DFT results

dehydrated amorphous SiO₂ surface exposing strained silicon atoms and bearing 1.4 free OH groups per square nanometer, B atom (bonded to 3 Cl, and to O of the surface) of intact adsorbed BCl3, coverage 0.69 × 10¹⁴ cm⁻²; HSE06 ΔSCF on r²SCAN+rVV10 geometries (remark: its lab check passed, but had no case like this; one small patch, and a learned potential made the glass; the surface is metastable, as it has a lower form; at best metastable, as a reacted form is lower); B 1s core-electron binding energy (CEBE) from the adsorbate-free substrate's vacuum level on a scale anchored to one measured line 198.85 eV